## InGaZnO₄ (amorphous), Zn atom (with a share of the trapped electrons; neighbours O at 2.03, 2.04, 2.09 and 2.26 Å; nearest metal In at 2.64 Å; 1.91 Å from the defect) at an O vacancy (charge 0; the missing O was bonded to 1 In, 1 Ga and 2 Zn; nearest metals In at 1.7 Å, Zn at 1.9 Å, Zn at 2.1 Å, Ga at 2.6 Å and In at 3.3 Å)
r²SCAN results
remark: a learned potential made the glass
excess s-electron population in the atomic sphere over that of the same atom in the absence of the defect: 0.05